r2SCAN shifted to the HSE06 gap run on potassium magnesium neptunium oxide (K₄MgNp₃O₁₂) [Im-3m, cubic] finished: refractive index at long wavelengths = 2.02, electronic permittivity = 4.09, refractive index at 589 nm = 2.08, Abbe number = 24, onset of direct absorption at 1 per μm = 4.49 eV, calculated onset above band gap = 0.82 eV
r2SCAN shifted to the HSE06 gap run on lithium zinc rhodium fluoride (LiZnRhF₆) [P4₂nm, tetragonal] finished: refractive index at long wavelengths = 1.62, electronic permittivity = 2.64, refractive index at 589 nm = 1.64, birefringence at long wavelengths = 0.050, birefringence at 589 nm = 0.053, Abbe number = 46
r2SCAN+U run on SmMn(SeO3)2Cl [P-1] finished: elastic constant (C24) = -0.7 GPa, elastic constant (C25) = 0.0 GPa, elastic constant (C26) = -2.0 GPa, elastic constant (C34) = -4.2 GPa, elastic constant (C35) = 1.8 GPa, elastic constant (C36) = 2.4 GPa
r2SCAN+rVV10 run on C12H24MnN10O10 [P-1] finished: magnetisation = 0.12 T
HSE06 run on KLaCr2O8 [P21/c] finished: calculated least direct gap = 4.09 eV, calculated band gap with spin-orbit coupling = 4.09 eV
r²SCAN run on lanthanum silver tin germanide (La₃Ag₄Sn₂Ge₂) [Immm, orthorhombic] finished: resistivity times mean free path along worst axis = 66.1 ×10⁻¹⁶ Ω m²
r2SCAN+U shifted to the HSE06 gap run on rubidium zinc iron oxide (Rb₆ZnFeO₅) [Cm, monoclinic] finished: refractive index at long wavelengths = 1.78, electronic permittivity = 3.15, refractive index at 589 nm = 1.86, birefringence at long wavelengths = 0.029, birefringence at 589 nm = 0.054, onset of direct absorption at 1 per μm = 2.43 eV
r2SCAN+rVV10 run on Rb-Al-Bi compound Rb₃Al₂Bi₃ [Cmcm, orthorhombic] finished: mean Bader charge (Rb) = 0.74 e, mean Bader charge (Al) = 1.28 e, mean Bader charge (Bi) = -1.59 e
r2SCAN with spin–orbit coupling run on PdSBr₂ [P-1, triclinic] finished: r2SCAN gap with the coupling = 1.27 eV
r²SCAN run on Fe4P3 [C2/m] finished: magnetic moment = 0.0 μB/atom
r²SCAN run on Mg-Ni-Ag compound Mg₂NiAg [P4/mmm, tetragonal] finished: quadrupole coupling size (Ni) = 3.13 MHz, highest NQR line (Ni) = 1.56 MHz, field gradient Vzz (Ag) = 3.32 ×10²¹ V/m², field gradient's asymmetry (Ag) = 0.00
r²SCAN run on Pd-Pt-Cu compound PdPt₄Cu₄ [I4/mmm, tetragonal] finished: states at the Fermi level per eV per atom of its element (Pd 4d) = 0.41, states at the Fermi level per eV per atom of its element (Pt 5d) = 0.74, states at the Fermi level per eV per atom of its element (Cu 3d) = 0.20
r²SCAN run on hollandite Ir₄KO₈ [I4/m, tetragonal] finished: colour CIELAB (L*) = 46, colour CIELAB (a*) = 12, colour CIELAB (b*) = -1, colour CIELAB (C*) = 12
r2SCAN shifted to the HSE06 gap run on bismuth niobium oxide (Bi₃NbO₇) [C222₁, orthorhombic] finished: refractive index at 589 nm (along a) = 2.55, refractive index at 589 nm (along b) = 2.59, refractive index at 589 nm (along c) = 2.54
r2SCAN+rVV10 run on ordered Rb₁.₅K₀.₅TlCl₃ [C2/m, monoclinic] finished: electron mass (at 6° from a) = 0.58 m_e, electron mass (along b) = 0.59 m_e, electron mass (at 6° from the normal to the ab plane) = 0.84 m_e
r²SCAN run on Pd3Ag4Au4 [Amm2] finished: mean Bader charge (Pd) = 0.00 e, mean Bader charge (Ag) = 0.19 e, mean Bader charge (Au) = -0.19 e
r²SCAN run on cesium nickel plutonium sulfide (Cs₂Ni₂PuS₄) [C2/m, monoclinic] finished: formation energy = -1.3 eV/atom
r2SCAN+U+rVV10 run on sodium manganese tin chloride (Na₂MnSnCl₆) [R3, rhombohedral] finished: band centre from the valence band top (filled shells, Cl 3p) = -2.68 eV
HSE06 run on scandium tantalum sulfide (ScTaS₄) [P2/m, monoclinic] finished: calculated least direct gap = 0.84 eV, calculated band gap with spin-orbit coupling = 0.69 eV, calculated least direct gap with spin-orbit coupling = 0.80 eV
r2SCAN+rVV10 run on rubidium magnesium tin chloride (Rb₂MgSnCl₆) [Fm-3m, cubic] finished: band centre from the valence band top (filled shells, Cl 3p) = -2.64 eV
r²SCAN run on CsCl-type CdGd finished: nearest neighbours (Gd–Cd) = 3.25 Å
r²SCAN run on Mg-Ag-Zn compound Mg₆AgZn₂ [P-3m1, trigonal] finished: colour CIELAB (L*) = 94, colour CIELAB (a*) = -1, colour CIELAB (b*) = 1, colour CIELAB (C*) = 2
r²SCAN run on Nb-Rh-Pt-Cu compound NbRhPtCu [I-4m2, tetragonal] finished: shear modulus = 94.9 GPa, Young's modulus = 252 GPa, Poisson ratio = 0.33, density = 13 g/cm³, hydrostatic bulk modulus = 243 GPa, universal anisotropy index = 0.87
r²SCAN run on barium iridium oxide (Ba₂IrO₆) [Fm-3m, cubic] finished: magnetisation = 0.069 T, spin polarisation at Fermi level = 62 %
r2SCAN+rVV10 run on C₁₆H₁₈N₂O₃ [P2₁, monoclinic] finished: electrons per atom (filled shells, C 2p) = 2.8, band centre from the valence band top (filled shells, C 2p) = -5.32 eV, electrons per atom (filled shells, H 1s) = 0.7, band centre from the valence band top (filled shells, H 1s) = -6.27 eV, electrons per atom (filled shells, O 2p) = 4.6, band centre from the valence band top (filled shells, O 2p) = -4.26 eV
r2SCAN+rVV10 run on potassium strontium bromide (KSrBr₃) [R-3, rhombohedral] finished: quadrupole coupling size (Sr) = 4.42 MHz, highest NQR line (Sr) = 0.737 MHz, field gradient Vzz (Br) = -3.81 ×10²¹ V/m², field gradient's asymmetry (Br) = 0.44, quadrupole coupling size (Br) = 28.4 MHz, highest NQR line (Br) = 14.7 MHz
r2SCAN+rVV10 run on Ba2Ag2SeS2 [C2/m] finished: elastic constant (C44) = 9.8 GPa, elastic constant (C55) = 19.2 GPa, elastic constant (C66) = 27.7 GPa, elastic constant (C15) = -0.6 GPa, elastic constant (C25) = 3.7 GPa, elastic constant (C35) = -6.4 GPa
r²SCAN run on Sr-Mg-Zn compound Sr₃Mg₈Zn₃ [Immm, orthorhombic] finished: mean Bader basin volume (Sr) = 23.1 Å³, mean Bader basin volume (Mg) = 21.1 Å³, mean Bader basin volume (Zn) = 46.2 Å³
r2SCAN+U run on lithium molybdenum oxide (LiMoO₂) [R-3m, rhombohedral] finished: hole mass (in the ab plane) = 2.8 m_e, hole mass (along c) = 3.5 m_e
r2SCAN+rVV10 run on indium tin telluride (In₉SnTe₆) [I4/m, tetragonal] finished: plasma frequency = 2.33 eV, rms Fermi velocity = 4.79 ×10⁵ m/s, resistivity times mean free path = 46.7 ×10⁻¹⁶ Ω m², lowest plasma frequency = 1.73 eV, highest plasma frequency = 3.20 eV, resistivity times mean free path along best axis = 24.4 ×10⁻¹⁶ Ω m²
HSE06 run on cesium silver hafnium sulfide (Cs₂Ag₂HfS₄) [C222, orthorhombic] finished: calculated least direct gap = 3.66 eV, calculated band gap with spin-orbit coupling = 3.15 eV, calculated least direct gap with spin-orbit coupling = 3.64 eV
r²SCAN run on Cu6SnWSe8 [F-43m] finished: mean Bader basin volume (Cu) = 14.8 Å³, mean Bader basin volume (Sn) = 21.2 Å³, mean Bader basin volume (W) = 15.4 Å³, mean Bader basin volume (Se) = 29.3 Å³